Computed values

| Formula | Symmetry | System | Theory | Remark | Result | measured |
|---|---|---|---|---|---|---|
| InGa4AlN6 | P3m1 | -1% uniaxial strain along [0001] | MS2 | - | mh* (harmonic average over directions) 0.612 mₑ | - |
| GaInS₂ | - | isolated sheet | GLLB-SC | doubtful | mh* (harmonic average over directions) 5.547 mₑ | - |
| ZnSn₇O₈ | Pmm2, orthorhombic | -1.5% isotropic strain within the (001) plane | DFT (LDA) | - | mh* (harmonic average over directions) 1.385 mₑ | - |
| SnZnO2 | P4mm | - | DFT-r2SCAN | doubtful | mh* (harmonic average over directions) 1.115 mₑ | - |
| Hf₃Sn₄GeN₈ | Pm, monoclinic | -0.5% isotropic strain within the (100) plane | DFT (LDA) | - | mh* (harmonic average over directions) 0.610 mₑ; E(ε) − E(0) 0.367 meV per atom; mean in-plane normal stress in the tension-positive convention -0.617 GPa | - |
| 8H-zinc sulfide | P6₃mc, hexagonal | +0.8% isotropic strain within the (0001) plane | DFT-PBE | - | mh* (harmonic average over directions) 0.395 mₑ; E(ε) − E(0) 0.912 meV per atom; mean in-plane normal stress in the tension-positive convention 1.095 GPa | unstrained ZnS (phase not stated): hole mass = 0.58 m_e |
| Gd2O3 | Ia-3 | - | DFT-r2SCAN | - | mh* (harmonic average over directions) 1.692 mₑ; largest single-site spin moment (m_max) 6.862 Bohr magnetons | - |
| YIn2N3 | P-3m1 | - | DFT-PBE | doubtful | mh* (harmonic average over directions) 0.664 mₑ | - |
| YIn4N5 | I4/m | - | DFT-PBEsol | - | mh* (harmonic average over directions) 0.563 mₑ | - |
| Ga2Al3N5 | I-4m2 | at 6 GPa | PW91 | doubtful | mh* (harmonic average over directions) 0.689 mₑ | - |
| wurtzite ZnSe | P63mc | -0.75% biaxial strain in the (0001) plane | DFT-PBEsol | - | mh* (harmonic average over directions) 0.258 mₑ; E(ε) − E(0) 1.193 meV per atom; mean in-plane normal stress in the tension-positive convention -1.024 GPa | unstrained ZnSe (zincblende, F-43m): hole mass = 0.6 m_e |
| Al₂B₃N₃P₂ | Cm, monoclinic | external pressure of 20 GPa | DFT-r2SCAN | doubtful | mh* (harmonic average over directions) 0.430 mₑ | - |